DFT results

| compound | space group | system | functional | remark | result |
|---|---|---|---|---|---|
| cobalt palladium platinum selenide (CoPdPt<sub>2</sub>Se<sub>6</sub>) | R-3 | - | PBEsol+DMFT | - | largest lasting moment of a d shell in the paramagnet 0.159 μB; largest instantaneous moment of a d shell 1.363 μB; mass enhancement of the quasiparticles 1.152 |
| Gd<sub>2</sub>SCl<sub>4</sub> | C2/c | (001) facet, 3.4 Å film | hybrid DFT (HSE06) | - | net magnetic moment 2.00 μB/atom |
| Sn<sub>2</sub>HfS<sub>3</sub>Se<sub>3</sub> | R3 | 2D form, 2 layers | DFT-LDA | doubtful | electron affinity 5.88 eV |
| Au<sub>2</sub>In<sub>3</sub> intermetallic | - | (0001)-oriented slab, about 13 Å thick, with Cu for the outermost In | GAM | - | computed band gap 0.00 eV |
| scandium zinc nitride (Sc<sub>2</sub>ZnN) | Cmcm | - | MACE-MPA-0 (machine-learned potential) | - | bulk modulus 99 GPa |
| chromium nitride (Cr<sub>8</sub>N) | P4<sub>2</sub>/mnm | neutral vacancy on the Cr sublattice (V<sub>Cr</sub>) (14-fold site), 36-atom cell | DFT (r2SCAN) | doubtful: the cells may be in different spin or electronic states, so their differences needn't come from the stated change | density of states within about 0.4 eV of the Fermi level 0.239 states/eV per atom |
| Ga<sub>5</sub>NP<sub>4</sub> | Imm2 | - | DFT (r2SCAN) | - | computed band gap 0.62 eV |
| CoAg2Cu3 | P-3m1 | (10-10) surface, 9.2 Å film | DFT-LDA | - | density of states within about 0.2 eV of the Fermi level 0.961 states/eV per atom; largest spin moment on one atom 0.000 μB |
| Ta3NbNi12 | Immm | - | DFT (r2SCAN) | - | density of states within about 0.4 eV of the Fermi level 0.434 states/eV per atom; energy of mixing from TaNi3 and NbNi3 in the I4/mmm structure 0.131 meV/atom |
| RhPt<sub>2</sub>Bi<sub>4</sub> intermetallic | - | (001)-oriented slab, about 12 Å thick (on the ordered crystal's own axes), with Sn for the outermost Bi | hybrid DFT (HSE06) | - | work function 4.43 eV |
| TiPd<sub>2</sub> intermetallic | I4/mmm | (001) facet, 12.9 Å film | optB88-vdW | - | work function 4.62 eV |
| Hf<sub>3</sub>AuGa<sub>3</sub> intermetallic | C2/m | - | DFT (PBEsol) | - | formation energy -0.53 eV/atom |
| FeCo<sub>4</sub>Ni<sub>8</sub> intermetallic | C2/m | (100) facet, 11.7 Å film | BEEF-vdW | doubtful: it includes the strain energy of another functional's geometry | surface energy 2.46 J/m2 |
| InBi<sub>3</sub>Sb<sub>2</sub>Te<sub>9</sub> | Cm | - | SevenNet-0+D3(BJ) (machine-learned potential) | - | bulk modulus 41 GPa |
| YZrZn<sub>2</sub> intermetallic | P4/mmm | - | MACE-MPA-0 (machine-learned potential) | - | formation energy -0.29 eV/atom |
| Ga<sub>4</sub>SiO<sub>8</sub> | C2/m | (001) facet, 7.5 Å film | DFT (PBEsol) | - | electron affinity 5.66 eV |
| CaGe<sub>2</sub>O<sub>5</sub> | Pbam | Sn replacing Ca (Sn<sub>Ca</sub>), 1 in 4 | hybrid DFT (HSE06) | - | computed widest gap near the Fermi level 1.992 eV; computed gap between filled and empty levels 1.992 eV |
| iron germanide (Fe<sub>4</sub>Ge) | I4/m | (110) facet, 13.1 Å film | HSE12s | - | computed band gap 0.00 eV |
| double perovskite NiMnSc<sub>2</sub>O<sub>6</sub> | - | neutral vacancy on the O sublattice (V<sub>O</sub>) (site 2 of 3), 40-atom cell | DFT (r2SCAN) | not the ground state | net spin moment of the cell 20 μB; largest spin moment on one atom 3.202 μB |
| MoPd5 | Cmmm | - | DFT (PBEsol) | - | density of states within about 0.2 eV of the Fermi level 0.876 states/eV per atom; shear modulus (Hill average) 90.82 GPa; Young's modulus (Hill average) 239.7 GPa; Poisson's ratio (Hill average) 0.319; longitudinal speed of sound in a polycrystal 5.357 km/s; transverse speed of sound in a polycrystal 2.760 km/s |
| barium aluminum phosphide (Ba<sub>5</sub>Al<sub>5</sub>P) | P-6m2 | neutral antisite P on the Al sublattice (P<sub>Al</sub>) (6-fold site), 44-atom cell, from the pure elements | MS-PBEl | doubtful: it includes the strain energy of another functional's geometry | formation energy -0.29 eV |
| HfFePtAl intermetallic | F-43m | - | DFT (r2SCAN) | - | lattice constant a 6.238 Å; density 12.49 g/cm³; mean distance to the nearest neighbour 2.701 Å; shortest distance between two atoms 2.701 Å |
| RhPt<sub>2</sub>Sn<sub>4</sub> intermetallic | R-3m | - | DFT (PBEsol) | - | density of states within about 0.2 eV of the Fermi level 0.347 states/eV per atom; shear modulus (Hill average) 42.06 GPa; Young's modulus (Hill average) 113.7 GPa; elastic constant C11 173.1 GPa; elastic constant C12 117.6 GPa; elastic constant C13 90.96 GPa |
| Ba8CuGa2 | C2/m | - | DFT (PBEsol) | - | density of states within about 0.4 eV of the Fermi level 1.007 states/eV per atom |